Calculated properties

At the HSE06 level, a Zr atom (bonded to 7 O at 2.08 to 2.23 Å; 2.2 Å from the defect's centre; 4.0 Å into the amorphous ZrO2 from the interface) at an O vacancy (charge +2; 4.1 Å into the amorphous ZrO2 from the interface) in a stack of amorphous ZrO<sub>2</sub> film on amorphous Al<sub>2</sub>O<sub>3</sub> (remark: one small model of the interface; includes a wider rearrangement of the stack) shows an intrinsic-atomic-orbital (IAO) charge of Zr (ground state) of 1.63 e.

According to HSE06, a Zr atom (bonded to 1 F at 2.13 Å and 6 O at 2.13 to 2.34 Å; bonded to the added F; 1.6 Å into the orthorhombic Hf0.5Zr0.5O2 from the interface) at an O vacancy with added F (charge 0; spin moment 1 μB; 0.7 Å into the orthorhombic Hf0.5Zr0.5O2 from the interface) in a stack of (100)-oriented orthorhombic Hf<sub>0.5</sub>Zr<sub>0.5</sub>O<sub>2</sub> on amorphous SiO<sub>2</sub> (remark: one small model of the interface; the alloy is an ordered stand-in) has an intrinsic-atomic-orbital (IAO) charge of Zr (ground state) of 1.34 e.